Calculated properties

HSE06 run on diamond (carbon), Vac_C center, charge +1, spin 1/2, about C2v symmetry, nucleus: C with 4 C at 1.48 to 1.55 Å, 1.48 Å from the atom with the most spin, mean of 2 alike finished: smallest-magnitude principal component of the carbon-13 HFC tensor = -8.55 MHz, principal ¹³C hyperfine coupling constant of intermediate magnitude = -14.6 MHz, ¹³C hyperfine principal value Azz (largest in magnitude) = -15.1 MHz, core polarisation term of the ¹³C isotropic HFCC = 1.22 MHz